* clean W(110), band of the symmetric N-C stretch of CH3 bonded to N (one mode per cell) at the reacting site after the step SiMe3(NMe2) → SiMe3* + NMe2*, 1.1 nm² surface cell: PBEsol (remark: such values missed their lab check in r2SCAN+rVV10; the product may have lower forms) harmonic wavenumber 914 cm-1
* OH-terminated amorphous HfO2 (6.7 OH nm⁻²), band of the O-H stretch of hydrogen-bonded OH bonded to two Hf (one mode per cell) at the reacting site before the step O-H* + SiMe3(NMe2) → O-SiMe3* + HNMe2, 1.2 nm² surface cell: PBEsol (remark: such values missed their lab check in r2SCAN+rVV10; one small patch, and a learned potential made the glass) harmonic wavenumber 3332 cm-1
* unpassivated Si(100) reconstructed into asymmetric dimers with p(2×2) periodicity, band of the rock of CH3 bonded to Si (mixed with the antisymmetric Si-C stretch of CH3 bonded to Si; the 3rd highest in wavenumber of 3 such; 2 modes per cell) at the reacting site after the step SiMe3Cl → SiMe3* + Cl*, 1.2 nm² surface cell: PBEsol (remark: the product may have lower forms) harmonic wavenumber (intensity-weighted mean) 677 cm-1
* 4H-silicon carbide, Ga–O complex (Ga_{Si}–O_{i}), 4H polytype, charge 0, Cs symmetry, local vibrational mode: the highest of 2, mainly a stretch of C-O: r²SCAN harmonic wavenumber 1281 cm-1, harmonic wavenumber (¹⁸O in place of ¹⁶O at the defect's O) 1250 cm-1, harmonic wavenumber (¹³C in place of ¹²C at a C 1.36 Å from the defect's O) 1255 cm-1